Calculated properties

According to r2SCAN, the (110) surface of La2CoPtGe4 (space group Amm2) (7.6 Å film) (remark: doubtful) has a work function Φ of 3.71 eV. At the r2SCAN level, a (100)-oriented film of BIr (about 8 Å thick, with Pt for the outermost Ir) shows a work function Φ of 5.11 eV. At the HSE06 level, the (001) surface of HfCoAl2 (space group Cmcm) (6.6 Å film) shows a work function Φ of 3.81 eV. According to HSE06, the (010) surface of GdRu2B2 (space group Fddd) (4.4 Å film) has a work function Φ of 3.98 eV. At the r2SCAN level, MoNb$_6$(100) surface (space group C2/m) (5.1 Å film) shows a work function Φ of 4.05 eV. According to HISS, C$_2$N$_2$Ti$_3$V(010) surface (space group Cm) (5.9 Å film) has a work function Φ of 3.71 eV. At the HISS level, Mg$_2$NSc$_6$(111) surface (space group Fm$\bar{3}$m) (10.4 Å film) shows a work function Φ of 4.10 eV. According to r2SCAN, AlCaZn$_3$(100) surface (space group I4mm) (6.2 Å film) has a work function Φ of 3.73 eV.